Computed values

formula, symmetry, functional, result
LiHfIrSn, #216, r²SCAN, density 12.43 g/cm³; cohesive energy of the solid 5.39 eV atom⁻¹
Mg2Cr8Pd9Pt4Cd, #123, r2SCANh, magnetization M 0.0 μ_B/atom
ordered In0.5Al0.5SiSe2S, #5, r2SCAN+rVV10, density 4.19 g/cm³; energy relative to competing phases 42 meV/atom; cohesive energy of the solid 4.00 eV atom⁻¹
Zn9Si, #187, "a learned potential, on a structure that the potential relaxed and DFT didn't", "equilibrium volume V0 from ML force field relaxation only (no DFT relaxation) 14.89 Å3/atom; MLIP formation energy (MLIP-relaxed structure, no DFT relaxation) 0.080 eV atom⁻¹; energy relative to competing phases from a machine-learning potential, on a geometry optimized with the potential but not with DFT 80 meV/atom"
Zn2V3AsO12, #1, r²SCAN, heat of formation -2.1 eV atom⁻¹
Zr8TiNbZn2Sb4, #5, r2SCAN+rVV10, incompressibility 119 GPa
ZnBe4S5, #4, r²SCAN, calculated band-gap energy 4.0 eV
ZnB6N6, #189, r2SCANh, density 2.39 g/cm³; energy relative to competing phases 84 meV/atom